DFT results

LaPtIn6 (space group #123) / r²SCAN / R(450 nm): 64 % / R(550 nm): 61 % / R(633 nm): 61 % / R(650 nm): 60 %
Li2AuIn (space group #216) / r²SCAN / R(450 nm): 67 % / R(550 nm): 87 % / R(633 nm): 90 % / R(650 nm): 90 %
Ba2Ca3Rh2 (space group #12) / r²SCAN / R(450 nm): 51 % / R(550 nm): 52 % / R(633 nm): 52 % / R(650 nm): 52 %
CaMg2Cu4 (space group #139) / r²SCAN / R(450 nm): 61 % / R(550 nm): 76 % / R(633 nm): 81 % / R(650 nm): 82 %
Mg2CrH6 (space group #225) / r²SCAN / R(450 nm): 15 % / R(550 nm): 8 % / R(633 nm): 3 % / R(650 nm): 2 %
La3BiN (space group #221) / r2SCAN+rVV10 / R(450 nm): 34 % / R(550 nm): 23 % / R(633 nm): 41 % / R(650 nm): 39 %
Hf4Fe5Al (space group P4/mmm) / r²SCAN / R(450 nm): 48 % / R(550 nm): 50 % / R(633 nm): 50 % / R(650 nm): 51 %
Ti3Rh4Au (space group P4/mmm) / r²SCAN / R(450 nm): 59 % / R(550 nm): 56 % / R(633 nm): 59 % / R(650 nm): 59 %
V2MoZn (space group #123) / r²SCAN / R(450 nm): 55 % / R(550 nm): 62 % / R(633 nm): 62 % / R(650 nm): 62 %
V5W4Zn (space group #123) / r²SCAN / R(450 nm): 53 % / R(550 nm): 54 % / R(633 nm): 59 % / R(650 nm): 60 %
LaPd5InP2 (space group #123) / r²SCAN / R(450 nm): 49 % / R(550 nm): 55 % / R(633 nm): 60 % / R(650 nm): 60 %
MgIn6Sn2 (space group #164) / r²SCAN / R(450 nm): 88 % / R(550 nm): 87 % / R(633 nm): 87 % / R(650 nm): 87 %